Computed values

DFT (r2SCAN) run on Pd25Ge9 [P-3, no. 147], temp. 300 K (remark: metallic, and in good metals electrons carry most of the heat; the lattice part leaves out scattering by electrons, so may be too high) finished: κph ∥ a = 0.77 W/m·K, lattice thermal conductivity κl in the b direction = 0.77 W/m·K, κL along c = 0.79 W/m·K
r2SCAN+U run on MgCo3MnO8 [C2, no. 5], temp. 600 K finished: phononic part of the thermal conductivity = 10 W/m·K, lattice thermal conductivity κ_pure of isotopically pure material = 10 W/m·K, lattice thermal conductivity κL for 100 nm grains = 8.1 W/m·K, lattice thermal diffusivity (D_lat) = 2.8 mm²/s, ρc_v = 3.66 MJ/(m³ K), anharmonic linewidth/frequency (heat-capacity-weighted, %) = 1.8
r2SCAN+rVV10 run on WMoTe2S2 [P-6m2, no. 187], temp. 600 K finished: phononic part of the thermal conductivity = 18 W/m·K, lattice thermal conductivity κ_pure of isotopically pure material = 19 W/m·K, lattice thermal conductivity κL for 100 nm grains = 10 W/m·K, lattice thermal diffusivity (D_lat) = 9.5 mm²/s, ρc_v = 1.87 MJ/(m³ K), anharmonic linewidth/frequency (heat-capacity-weighted, %) = 0.77
DFT (r2SCAN) run on TiVN2 [P4/mmm, no. 123], temp. 300 K (remark: metallic, and in good metals electrons carry most of the heat; the lattice part leaves out scattering by electrons, so may be too high) finished: phononic part of the thermal conductivity = 36 W/m·K, lattice thermal conductivity κ_pure of isotopically pure material = 38 W/m·K, lattice thermal conductivity κL for 100 nm grains = 16 W/m·K, lattice thermal diffusivity (D_lat) = 11 mm²/s, ρc_v = 3.31 MJ/(m³ K), anharmonic linewidth/frequency (heat-capacity-weighted, %) = 1.0
DFT (r2SCAN) run on BaTi2O5 [C2], at 300 K finished: κph ∥ a = 2.8 W/m·K, lattice thermal conductivity κl in the b direction = 3.1 W/m·K, κL along c = 2.5 W/m·K; vs observed: thermal conductivity 0.0302 W/(cm K) (328.3 K)
DFT (r2SCAN) run on Ca2MgNpN4 [I4/mmm, no. 139], temp. 300 K finished: κph ∥ a = 10 W/m·K, lattice thermal conductivity κl in the b direction = 10 W/m·K, κL along c = 9.2 W/m·K
r2SCAN+U run on Sr3Cr(BO3)3 [R-3, no. 148], temp. 600 K finished: κph ∥ a = 1.6 W/m·K, lattice thermal conductivity κl in the b direction = 1.6 W/m·K, κL along c = 2.3 W/m·K
r2SCAN+U run on CoU2O6 [P321], at 300 K finished: phononic part of the thermal conductivity = 5.0 W/m·K, lattice thermal conductivity κ_pure of isotopically pure material = 5.0 W/m·K, lattice thermal conductivity κL for 100 nm grains = 3.3 W/m·K, lattice thermal diffusivity (D_lat) = 2.0 mm²/s, ρc_v = 2.55 MJ/(m³ K), anharmonic linewidth/frequency (heat-capacity-weighted, %) = 2.2
DFT (r2SCAN) run on PdP2 [C2/c, no. 15], temp. 600 K finished: phononic part of the thermal conductivity = 18 W/m·K, lattice thermal conductivity κ_pure of isotopically pure material = 19 W/m·K, lattice thermal conductivity κL for 100 nm grains = 9.5 W/m·K, lattice thermal diffusivity (D_lat) = 7.9 mm²/s, ρc_v = 2.35 MJ/(m³ K), anharmonic linewidth/frequency (heat-capacity-weighted, %) = 0.86
r2SCAN+U run on mullite-type Bi2Fe4O9, temp. 600 K finished: phononic part of the thermal conductivity = 2.0 W/m·K, lattice thermal conductivity κ_pure of isotopically pure material = 2.0 W/m·K, lattice thermal conductivity κL for 100 nm grains = 1.6 W/m·K, lattice thermal diffusivity (D_lat) = 0.69 mm²/s, ρc_v = 2.83 MJ/(m³ K), anharmonic linewidth/frequency (heat-capacity-weighted, %) = 6.8
DFT (r2SCAN) run on FeSbS [P21/c], at 300 K finished: phononic part of the thermal conductivity = 17 W/m·K, lattice thermal conductivity κ_pure of isotopically pure material = 17 W/m·K, lattice thermal conductivity κL for 100 nm grains = 7.4 W/m·K, lattice thermal diffusivity (D_lat) = 7.5 mm²/s, ρc_v = 2.21 MJ/(m³ K), anharmonic linewidth/frequency (heat-capacity-weighted, %) = 0.42
r2SCAN+U run on UMoO5 [Pcca], at 300 K finished: κph ∥ a = 6.6 W/m·K, lattice thermal conductivity κl in the b direction = 9.6 W/m·K, κL along c = 5.1 W/m·K
r2SCAN+rVV10 run on LaBi3S6 [P2_1/m, no. 11], temp. 300 K finished: κph ∥ a = 1.1 W/m·K, lattice thermal conductivity κl in the b direction = 2.5 W/m·K, κL along c = 0.83 W/m·K
r2SCAN+rVV10 run on Na2Se2 [P63/mmc], at 300 K finished: phononic part of the thermal conductivity = 1.3 W/m·K, lattice thermal conductivity κ_pure of isotopically pure material = 1.3 W/m·K, lattice thermal conductivity κL for 100 nm grains = 1.1 W/m·K, lattice thermal diffusivity (D_lat) = 0.82 mm²/s, ρc_v = 1.61 MJ/(m³ K), anharmonic linewidth/frequency (heat-capacity-weighted, %) = 6.9
DFT (r2SCAN) run on monoclinic Cu2O(SeO3), temp. 300 K finished: κph ∥ a = 3.8 W/m·K, lattice thermal conductivity κl in the b direction = 4.5 W/m·K, κL along c = 3.2 W/m·K
DFT (r2SCAN) run on La4O4Se3 [Amm2, no. 38], temp. 300 K finished: phononic part of the thermal conductivity = 4.4 W/m·K, lattice thermal conductivity κ_pure of isotopically pure material = 4.5 W/m·K, lattice thermal conductivity κL for 100 nm grains = 3.2 W/m·K, lattice thermal diffusivity (D_lat) = 2.5 mm²/s, ρc_v = 1.76 MJ/(m³ K), anharmonic linewidth/frequency (heat-capacity-weighted, %) = 1.8
DFT (r2SCAN) run on alpha-BaAlF5, temp. 600 K finished: κph ∥ a = 1.2 W/m·K, lattice thermal conductivity κl in the b direction = 0.97 W/m·K, κL along c = 1.0 W/m·K
DFT (r2SCAN) run on LaAu3Sc4O12 [Im-3, no. 204], temp. 600 K finished: phononic part of the thermal conductivity = 7.1 W/m·K, lattice thermal conductivity κ_pure of isotopically pure material = 7.2 W/m·K, lattice thermal conductivity κL for 100 nm grains = 4.7 W/m·K, lattice thermal diffusivity (D_lat) = 2.2 mm²/s, ρc_v = 3.20 MJ/(m³ K), anharmonic linewidth/frequency (heat-capacity-weighted, %) = 2.4
DFT (r2SCAN) run on LaMg2VN4 [Pmn2_1, no. 31], temp. 300 K finished: κph ∥ a = 9.9 W/m·K, lattice thermal conductivity κl in the b direction = 4.9 W/m·K, κL along c = 7.2 W/m·K
r2SCAN+U run on CaZnCo2F8 [Cmmm], at 300 K finished: κph ∥ a = 3.9 W/m·K, lattice thermal conductivity κl in the b direction = 3.0 W/m·K, κL along c = 5.1 W/m·K
r2SCAN+U run on Ba4CaMn2MoO12 [R3m, no. 160], temp. 300 K finished: κph ∥ a = 1.3 W/m·K, lattice thermal conductivity κl in the b direction = 1.3 W/m·K, κL along c = 1.3 W/m·K
DFT (r2SCAN) run on CaV2O6 [C2/m, no. 12], temp. 300 K finished: κph ∥ a = 2.5 W/m·K, lattice thermal conductivity κl in the b direction = 6.6 W/m·K, κL along c = 3.3 W/m·K
r2SCAN+rVV10 run on K2Sc2SnS6 [C2/m, no. 12], temp. 600 K finished: κph ∥ a = 1.8 W/m·K, lattice thermal conductivity κl in the b direction = 1.6 W/m·K, κL along c = 0.90 W/m·K
r2SCAN+rVV10 run on Ba4ZrSe6 [R-3c, no. 167], temp. 300 K finished: phononic part of the thermal conductivity = 1.2 W/m·K, lattice thermal conductivity κ_pure of isotopically pure material = 1.2 W/m·K, lattice thermal conductivity κL for 100 nm grains = 0.99 W/m·K, lattice thermal diffusivity (D_lat) = 0.97 mm²/s, ρc_v = 1.28 MJ/(m³ K), anharmonic linewidth/frequency (heat-capacity-weighted, %) = 1.9
DFT (r2SCAN) run on Sr2P2TeO9 [P-1, no. 2], temp. 300 K finished: κph ∥ a = 1.3 W/m·K, lattice thermal conductivity κl in the b direction = 1.6 W/m·K, κL along c = 1.4 W/m·K
r2SCAN+U run on BaNiNpO6 [C2, no. 5], temp. 600 K finished: phononic part of the thermal conductivity = 1.6 W/m·K, lattice thermal conductivity κ_pure of isotopically pure material = 1.6 W/m·K, lattice thermal conductivity κL for 100 nm grains = 1.4 W/m·K, lattice thermal diffusivity (D_lat) = 0.64 mm²/s, ρc_v = 2.50 MJ/(m³ K), anharmonic linewidth/frequency (heat-capacity-weighted, %) = 6.1
r2SCAN+rVV10 run on BiCuSe2 [Pnma, no. 62], temp. 300 K finished: κph ∥ a = 1.6 W/m·K, lattice thermal conductivity κl in the b direction = 2.2 W/m·K, κL along c = 0.79 W/m·K
r2SCAN+rVV10 run on AsO2 [Pnma], at 300 K finished: phononic part of the thermal conductivity = 2.6 W/m·K, lattice thermal conductivity κ_pure of isotopically pure material = 2.6 W/m·K, lattice thermal conductivity κL for 100 nm grains = 2.2 W/m·K, lattice thermal diffusivity (D_lat) = 1.2 mm²/s, ρc_v = 2.24 MJ/(m³ K), anharmonic linewidth/frequency (heat-capacity-weighted, %) = 2.5
DFT (r2SCAN) run on Y3NS3 [Pnma, no. 62], temp. 600 K finished: phononic part of the thermal conductivity = 1.7 W/m·K, lattice thermal conductivity κ_pure of isotopically pure material = 1.7 W/m·K, lattice thermal conductivity κL for 100 nm grains = 1.5 W/m·K, lattice thermal diffusivity (D_lat) = 0.90 mm²/s, ρc_v = 1.91 MJ/(m³ K), anharmonic linewidth/frequency (heat-capacity-weighted, %) = 3.3
DFT (r2SCAN) run on AgPdRhO4 [Imma, no. 74], temp. 300 K finished: phononic part of the thermal conductivity = 6.5 W/m·K, lattice thermal conductivity κ_pure of isotopically pure material = 6.6 W/m·K, lattice thermal conductivity κL for 100 nm grains = 4.9 W/m·K, lattice thermal diffusivity (D_lat) = 2.5 mm²/s, ρc_v = 2.58 MJ/(m³ K), anharmonic linewidth/frequency (heat-capacity-weighted, %) = 1.4
r2SCAN+rVV10 run on monoclinic GeAs, temp. 600 K finished: phononic part of the thermal conductivity = 6.8 W/m·K, lattice thermal conductivity κ_pure of isotopically pure material = 6.9 W/m·K, lattice thermal conductivity κL for 100 nm grains = 4.1 W/m·K, lattice thermal diffusivity (D_lat) = 3.9 mm²/s, ρc_v = 1.72 MJ/(m³ K), anharmonic linewidth/frequency (heat-capacity-weighted, %) = 1.1
DFT (r2SCAN) run on La2OSeF2 [P6_3/m, no. 176], temp. 300 K finished: κph ∥ a = 1.6 W/m·K, lattice thermal conductivity κl in the b direction = 1.6 W/m·K, κL along c = 5.7 W/m·K